## dihafnium sulfide (Hf2S) (P63/mmc, no. 194)
LDA results
remark: doubtful: the average over energy may be far from the value at the Fermi level itself, and can even change the other way
N(E) within ~0.2 eV of EF: 0.414 states/eV per atom

## AlFe2W (Fm-3m, no. 225)
AM05 results
remark: not the ground state
N(E) within ~0.2 eV of EF: 0.846 states/eV per atom
avg. Fermi velocity vF: 1.839 10⁵ m/s
spin polarisation near the Fermi level: 84.98 %
maximum local spin moment: 0.511 μ_B

## Nb2CP (P63/mmc, no. 194)
WC results
N(E) within ~0.2 eV of EF: 0.325 states/eV per atom

## Pd2LaAs2 (I4/mmm, no. 139), (001) biaxial strain, ε = +1.5%
AM05 results
N(E) within ~0.2 eV of EF: 0.324 states/eV per atom

## Ga4Na (I4/mmm, no. 139), +0.5% strain applied along the [001] axis
LDA results
N(E) within ~0.2 eV of EF: 0.191 states/eV per atom
energy relative to the unstrained structure: 0.170 meV/atom
longitudinal stress in uniaxial tension (+) or compression (−): 0.648 GPa

## Ag2LiH6 (P321, no. 150), (10-10) biaxial strain, ε = +3%
PBEsol results
N(E) within ~0.2 eV of EF: 0.114 states/eV per atom
energy relative to the unstrained structure: 3.729 meV/atom
mean in-plane stress (negative in compression): 2.485 GPa

## ZrTe2 (P-3m1), -2% biaxial strain in the (0001) plane
r2SCAN+rVV10 results
N(E) within ~0.2 eV of EF: 0.315 states/eV per atom
avg. Fermi velocity vF: 5.888 10⁵ m/s

## PdNi (Pm-3m)
PBE results
N(E) within ~0.2 eV of EF: 1.415 states/eV per atom
avg. Fermi velocity vF: 2.994 10⁵ m/s
spin polarisation near the Fermi level: -64.83 %
maximum local spin moment: 0.801 μ_B
ΔE relative to C2/m: 39.34 meV/atom